Simulation summary

| formula | case | theory | remark | result |
|---|---|---|---|---|
| amorphous In-Ga-Zn oxide (In:Ga:Zn = 2:1:1) | Ga atom (bonded to 4 O at 1.83 to 1.86 Å), defect-free, quenched sample 5 | r²SCAN | such values missed their lab check; a learned potential made the glass | ⁷¹Ga quadrupolar coupling constant C_Q 8.1 MHz; EFG asymmetry parameter η 0.63 |
| amorphous InGaZnO4 of low density (5.24 g/cm³) | Ga atom (bonded to 5 O; to 4 O without the defect; 2.52 Å from the defect) at interstitial H (charge -1; as a hydroxyl; nearest metals Ga at 2.5 Å, Ga at 2.7 Å, In at 2.7 Å, Ga at 3.3 Å and Zn at 3.3 Å) | LAK on r2SCAN geometries | such values missed their lab check; a learned potential made the glass; metals trap two of the electrons, and in HSE06 such forms are almost never as stable as charge +1; includes a lasting rearrangement of the glass | ⁷¹Ga quadrupolar coupling constant C_Q -3.4 MHz |